Simulation summary

Hf2Ta2CN3 [P4mm]
functional: r²SCAN
volume per atom: 11.3 Å3/atom

ordered Cs0.5Na0.5MgAs0.75P0.25 [I4mm]
functional: PBEsol
lowest zone-centre optic mode frequency (negative when imaginary): 56.33 1/cm

potassium tantalate [R-3]
functional: DD-RSH-CAM
computed band-gap energy: 8.22 eV
observed: KTaO3 (perovskite): band gap = 3.5 eV (indirect)

Cd2MnS3 [P6_3mc], with the lattice vectors of Cd2ZnS3
functional: PBEsol
lowest zone-centre optic mode frequency (negative when imaginary): 23.65 1/cm

BrClCuLi4N [Imm2], +0.5% isotropic strain within the (010) plane
functional: WC
E(ε) − E(0): 0.288 meV/atom
⟨σ_∥⟩ (tension positive): 0.558 GPa

Ir2O8TaV [Immm]
functional: SevenNet-0 (machine-learned potential)
lowest zone-centre optic mode frequency (negative when imaginary): 60.70 1/cm

AtCa3I5 [R3]
functional: rVV10
bulk elastic modulus: 16 GPa

Au2Ta [P6_3/mmc]
functional: PBEsol
volume per atom: 17.2 Å3/atom

rutile tin dioxide, under uniaxial strain of +1.6% in the [110] direction
functional: HSE06
average transverse strain: -0.197 %

marcasite-type ruthenium dinitride
functional: PBEsol
lowest zone-centre optic mode frequency (negative when imaginary): 196.6 1/cm

ordered In0.75Ga0.25Sb [I-42m]
functional: HSE06
volume per atom: 33.4 Å3/atom

InV3 [Pm-3n]
functional: vdW-DF3-opt1
DOS near E_F (about ±0.2 eV): 1.938 states/eV per atom

Cd5MgS4Se2 [Pmm2]
functional: PBEsol
lowest zone-centre optic mode frequency (negative when imaginary): 31.50 1/cm

Al2PdRh3Ta2 [I4mm]
functional: PBEsol
DOS near E_F (about ±0.4 eV): 0.415 states/eV per atom
polycrystalline shear modulus in the Voigt-Reuss-Hill approximation: 119.5 GPa
Young's modulus E in the Hill approximation: 305.2 GPa
highest zone-center phonon frequency of the computed cell: 361.1 1/cm
mixing energy relative to TaRh2Al and TaPd2Al in the P4/mmm structure: -11.73 meV/atom
ν_VRH: 0.278

Cu4SnZn [F-43m]
functional: SCAN
DOS near E_F (about ±0.2 eV): 0.194 states/eV per atom

ordered CuAlSe0.5S1.5 [C2], under uniaxial strain of +1% in the [010] direction
functional: HSE06
remark: without LO-TO splitting
highest Γ-point phonon frequency: 437 1/cm